Calculated properties

KPd2P2 (I4/mmm); r2SCAN meta-GGA; resistivity times mean free path, ρλ (along c): 226.6 10⁻¹⁶ Ω m²